DFT results

r2SCAN run on monoclinic sodium actinium yttrium telluride Na₂AcYTe₄ in P2/m, monoclinic finished: formation energy = -1.62 eV per atom
HSE06 run on orthorhombic beryllium zinc selenide Be₃ZnSe₄ in Amm2, orthorhombic finished: formation energy = -0.89 eV per atom
PET-MAD-S 1.6 (machine-learned potential) run on orthorhombic tantalum titanium silicide TaTiSi₂ in Pmn2₁, orthorhombic finished: formation energy = -0.66 eV per atom
PBEsol run on orthorhombic yttrium indium gallium nitride Y₂InGaN₄ in Amm2, orthorhombic finished: formation energy = -0.83 eV per atom
LDA run on CaMnCl6 in C2 (remark: doubtful: it includes the strain energy of another functional's geometry) finished: formation energy = -1.71 eV per atom
PET-MAD-S 1.6 (machine-learned potential) run on orthorhombic Sr-Cd-Bi compound Sr₂CdBi₂ in Cmc2₁, orthorhombic finished: formation energy = -0.90 eV per atom
MS1 run on rhombohedral In₄BP₅ in R3m, rhombohedral finished: formation energy = 0.00 eV per atom
rSCAN run on tetragonal Nb-Rh-Ir compound NbRhIr₂ in P4/mmm, tetragonal finished: formation energy = -0.66 eV per atom
WC run on orthorhombic strontium nickel silicide Sr₂NiSi₃ in Pmm2, orthorhombic finished: formation energy = -0.58 eV per atom
PET-OMAD-S+D3(BJ) (machine-learned potential) run on hexagonal LiICl₂ in P6₃/mmc, hexagonal finished: formation energy = -1.18 eV per atom
LDA run on trigonal potassium sodium silver telluride KNaAg₂Te₂ in P3̄m1, trigonal (remark: doubtful: it includes the strain energy of another functional's geometry) finished: formation energy = -0.53 eV per atom
MS2 run on orthorhombic Hf-Zr-Ga-Al compound HfZr₂Ga₃Al₆ in Fmmm, orthorhombic (remark: doubtful: it includes the strain energy of another functional's geometry) finished: formation energy = -0.51 eV per atom
HSE06 run on cubic Pt-Cu-Ga compound Pt₂CuGa in Fm3̄m, cubic finished: formation energy = -0.58 eV per atom
HSE06 run on monoclinic FeCaOTe in P2₁/m, monoclinic finished: formation energy = -1.75 eV per atom
LDA run on orthorhombic lanthanum yttrium indium oxide LaYIn₂O₆ in Pmn2₁, orthorhombic (remark: doubtful: it includes the strain energy of another functional's geometry) finished: formation energy = -2.79 eV per atom
HSE06 run on monoclinic Si₂GeAl in Cm, monoclinic finished: formation energy = 0.30 eV per atom
LDA run on monoclinic cadmium bismuth iodide Cd₃BiI₃ in Pm, monoclinic finished: formation energy = -0.48 eV per atom
LDA run on Ga5N3P2 in R-3m (remark: doubtful: it includes the strain energy of another functional's geometry) finished: formation energy = -0.17 eV per atom
PET-OMat-S+D3(BJ) (machine-learned potential) run on Cd3Se2Te in C2 finished: formation energy = -0.43 eV per atom
LDA run on cubic tantalum zirconium carbide TaZr₃C₄ in Pm3̄m, cubic (remark: doubtful: it includes the strain energy of another functional's geometry) finished: formation energy = -0.91 eV per atom
MS2 run on tetragonal Hf-Ti-Zn compound HfTiZn in P4/nmm, tetragonal (remark: doubtful: it includes the strain energy of another functional's geometry) finished: formation energy = 0.01 eV per atom
r2SCAN+SOC run on monoclinic Sr-Cu-In compound SrCuIn in C2/m, monoclinic finished: formation energy = -0.31 eV per atom
revTPSS run on trigonal Mg-Sc-Hf compound MgScHf in P3m1, trigonal finished: formation energy = 0.04 eV per atom
r2SCAN+D3(BJ) run on tetragonal CuAg₂SbSe₄ in I4̄, tetragonal finished: formation energy = -0.15 eV per atom